Q: What does transition-state theory on optB88-vdW//r2SCAN+rVV10 (no better than guessing on published processes) give for the initial uptake of MoOCl4 with no inhibitor on Ru(0001), with a quarter layer of O in hcp hollows (2×2) versus amorphous SiO2 with 4.1 OH per nm² (precursor at 10 Pa) (remark: r2SCAN+rVV10 missed its lab check on sticking probabilities; first steps on ideal surfaces, not a film's selectivity; one patch of a glass that a learned potential made; the slab has a lower form; this approach missed its lab check on selectivity; uptake on O-covered Ru may be too high)?
A: The log10 of the uptake rate on O-covered Ru over that on SiO2 (250 °C) is 1.1, the log10 of the uptake rate on O-covered Ru over that on SiO2 (400 °C) is 1.9 and the log10 of the uptake rate on O-covered Ru over that on SiO2 (550 °C) is 2.4.